{"formula": "a-InGaZnO₄", "case": "H atom (neighbours Zn at 1.66 Å (which has 3 O), In at 1.95 Å (4 O); nearest O at 2.75 and 2.78 Å) at an O vacancy holding two H (charge 0; as two H on metals; the missing O was bonded to 3 In and 1 Zn; nearest metals In at 2.1 Å, In at 2.3 Å, Zn at 2.3 Å, In at 2.4 Å and Zn at 2.9 Å)", "xc": "HSE06 on r2SCAN geometries", "remark": "such values missed their lab check, which had only other elements; a learned potential made the glass; includes a lasting rearrangement of the glass", "²H quadrupolar coupling constant (C_Q) [MHz]": 0.050, "quadrupole asymmetry parameter η": 0.64}